β-Si3N4(0001) (NH2: 6.0 nm⁻², NH: 6.0 nm⁻²), etch step (*N)2SnF2 + HF(g) → (*N)SnF3···*NH (HF adding across the Sn-N back bond; once the site has reacted with 1 HF; Sn in place of the reacting Si atom; the site also has a dative bond to *NH2), 1.50 nm² supercell by r2SCAN+rVV10 (remark: charges from the smooth valence density) → total Bader charge of the gas-derived atoms at the transition state -0.17 e, total Bader charge of the gas-derived atoms in the adsorbed product state -0.30 e
adsorbed Ir cluster of 2 atoms on alpha-cristobalite SiO2 (101) having 4.9 Si-H sites per nm², lowest-energy structure found, surface reactions included by r2SCAN+rVV10 (remark: it reacts with the surface, and a lower structure may well be missing) → min. d(Ir–Ir), intracluster 2.39 Å, minimum distance to surface H atoms 1.54 Å, cluster charge by Bader (QTAIM) partitioning -1.09 e, m_s of the cluster (Hirshfeld, net) 0.0 μ_B, adhesion energy of the cluster to the support, without cluster relaxation energy (positive = attractive) 5.64 eV
the aqueous equilibrium [Ru(H2O)6]³⁺ + C4H4NO2⁻ ⇌ [Ru(C4H4NO2)(H2O)5]²⁺ + H2O, ligand, in any protonation state: succinimidate by ωB97M-V/SMD//B3LYP-D4 with 12 explicit outer waters (remark: this method missed its lab check; the method's mean absolute error on like measurements is 1.8 log units; a structure keeps a stray imaginary mode) → log K for binding at 25 °C 14.3, ΔG° of reaction at 25 °C -81.5 kJ/mol
perovskite-type CdZrO3, fully optimized at 0 GPa, space group R3c, pseudocubic axes chosen so that a ≤ b ≤ c by PBEsol on r2SCAN+rVV10 geometries (remark: this method missed its lab check) → ε_∞,aa 5.24, optical dielectric constant along the b axis 5.24, high-frequency relative permittivity parallel to the c axis 5.24